formula; symmetry; system; method; remark; result
In7PSb6; I-4m2; -; SevenNet-0 (machine-learned potential); -; cell volume per atom 35 Å³ per atom
orthorhombic Cd2AlPN4; Pmn21; -; HISS; -; calculated electronic band gap 3.1 eV
MgZnCdO3; P1; -; PBEsol; -; formation energy -1.7 eV/atom
ScPdSi; P-62m; -; r2SCAN+rVV10; -; formation energy -1.0 eV/atom
monoclinic SnSi6C; Pm; -; PET-OMat-S (machine-learned potential); -; "Voigt–Reuss–Hill shear modulus 50.25 GPa; VRH Young's modulus 126.6 GPa; Voigt-Reuss-Hill Poisson ratio ν_VRH 0.260; polycrystalline longitudinal sound velocity 6.845 km/s; aggregate shear-wave velocity V_S 3.899 km/s; θ_D from the mean sound velocity 485.3 K"
trigonal LaPt2ZnSi2; P-3m1; -; WC; -; density of states N(E) averaged over approximately E_F ± 0.2 eV 0.462 states/eV per atom
InGa3AlP5; R3m; -; PBEsol; -; calculated direct gap E_g,dir 1.093 eV
AlB2; P6/mmm; -; r2SCAN; -; "elastic stiffness constant C33 417.6 GPa; elastic stiffness constant C44 46.91 GPa; maximum zone-centre vibrational frequency of the computational cell 999.9 cm⁻¹; Voigt-Reuss-Hill Poisson ratio ν_VRH 0.227"
tetragonal Mg5CdPt4Au2; I4/mmm; at 15 GPa; r2SCAN+rVV10; doubtful; density of states N(E) averaged over approximately E_F ± 0.4 eV 0.211 states/eV per atom
Ta2NbW3; P4/mmm; -; PBEsol; -; "density of states N(E) averaged over approximately E_F ± 0.4 eV 0.722 states/eV per atom; maximum zone-centre vibrational frequency of the computational cell 247.8 cm⁻¹"
tetragonal Hf3VC4; I4/mmm; -; PBEsol+DMFT; -; "largest lasting magnetic moment of any d shell in the paramagnetic regime 0.220 μB; maximum instantaneous local moment of a d shell 1.754 μB; QP mass enhancement 1.139"
cubic LaAgZn2; Fm-3m; -; r2SCAN; -; cell volume per atom 21 Å³ per atom
two-layer pseudowollastonite (CaSiO3); -; +1% biaxial strain in the (001) plane; GW (G0W0@r2SCAN); -; calculated electronic band gap 7.4 eV
tetragonal Sr4Bi2O; I4mm; -; optB88-vdW; -; calculated electronic band gap 0.9 eV
2H-VTe2; -; -; PBEsol+DMFT; -; "largest lasting magnetic moment of any d shell in the paramagnetic regime 0.813 μB; maximum instantaneous local moment of a d shell 2.033 μB; QP mass enhancement 1.792"
CdZn5SSe5; Cm; -; PBEsol; -; calculated direct gap E_g,dir 1.151 eV